Simulation summary

Compound  Symmetry  Case  Functional  Remark  Electron band mass [m_e]
tetragonal CuGaSiTe$_4$  #82  -  WC  -  0.38
monoclinic C$_7$H$_3$IN$_4$  #4  1.5 GPa  HSE06+D3(BJ)  doubtful  4.19
tetragonal Ag$_2$AlGaSe$_4$  #82  -  DFT-PBEsol  -  0.08
monoclinic ScMnCl$_5$  #15  -  HISS  doubtful  2.03